First-principles data

According to DFT-r2SCAN, a hydroxyl's O at interstitial H (charge -1; with two electrons trapped on metals) in amorphous indium gallium zinc oxide with an atomic ratio of In:Ga:Zn = 3:1:1 (remark: such values missed their lab check; a learned potential made the glass; most sites may ionize in a larger cell; some sites aren't minima in HSE06; most sites include a lasting rearrangement of the glass; most sites are probably less stable than at charge +1) has a site-averaged magnitude of C_Q for ¹⁷O coordinated to 1 In and 2 Zn (4 sites) of 4.22 MHz.